When SrFe5As3 in Cmcm is calculated with r2SCAN, the ΔE_f is -0.32 eV per atom.

We ran r2SCAN on Al1 Au1 Ga1 in F-43m and found that its ΔE_f is -0.35 eV per atom.

When TaTe3 in P21/m is calculated with r²SCAN+rVV10, the ΔE_f is -0.34 eV per atom.

When Ba1 Ge3 Ni1 in I4mm is calculated with r2SCAN, the ΔE_f is -0.44 eV per atom.

We ran r2SCAN on Co1 Cs1 H6 Mg1 in P312 and found that its ΔE_f is -0.28 eV per atom.

We ran r2SCAN on Cu2 Ir1 Y8 in C2/m and found that its ΔE_f is -0.27 eV per atom.

We ran r2SCAN on Sr2RhTeO6 in C2/m and found that its ΔE_f is -1.94 eV per atom.

When Ge2 Lu1 Ni1 in Immm is calculated with r2SCAN, the ΔE_f is -0.66 eV per atom.